Calculated properties

- underdense amorphous InGaZnO4 of density 4.75 g/cm³, O atom (bonded to 1 In, 1 Ga and 1 Zn; 3.14 Å from the defect) at interstitial H (charge -1; as H on metal; nearest metals Zn at 1.7 Å, In at 2.2 Å, In at 2.2 Å, Ga at 2.9 Å and In at 3.3 Å): HSE06 on r²SCAN geometries (remark: such values missed their lab check; a learned potential made the glass; usually not the lowest form at this charge; includes a lasting rearrangement of the glass) quadrupole coupling C_Q of ¹⁷O 4.59 MHz